First-principles data

| Compound | Space group | Theory | Result |
|---|---|---|---|
| Al1 In1 P2 | P3m1, no. 156 | MACE-MPA-0 (machine-learned potential) | shear modulus (Hill average) 35.30 GPa; Young's modulus (Hill average) 92.08 GPa; elastic constant C11 129.6 GPa; elastic constant C12 62.67 GPa; elastic constant C13 44.16 GPa; elastic constant C33 144.6 GPa |
| Ru3Pt | Pm-3m | MACE-MPA-0 (machine-learned potential) | shear modulus (Hill average) 188.6 GPa; Young's modulus (Hill average) 473.4 GPa; elastic constant C11 500.9 GPa; elastic constant C12 232.7 GPa; elastic constant C44 237.0 GPa; Poisson's ratio (Hill average) 0.255 |